Calculated properties

Calculations on the band of the symmetric Si-Cl stretch of Cl bonded to Si (mixed with the motion of the slab's own bonds; Si-Si stretch of Si bonded to two Cl and two Si; one mode per cell) at the reacting site after the step SiCl2(g) → SiCl2* (at the two atoms of one dimer (bare Si and bare Si)) on clean 2×1-reconstructed Si(001) surface (2.4 nm² per periodic cell) with rev-vdW-DF2 (remark: the product may have lower forms) yield a mean length of the stretching bonds of 2.068 Å.
With rev-vdW-DF2, we obtain for the band of the O-H stretch of weakly hydrogen-bonded OH bonded to Si (one mode per cell) at the reacting site before the step O-H* + RuCp2 → O-Ru(C5H5)* + CpH on α-cristobalite SiO2(101) with 4.9 single silanols per nm² (1.6 nm² cell) a mean length of the stretching bonds of 0.981 Å.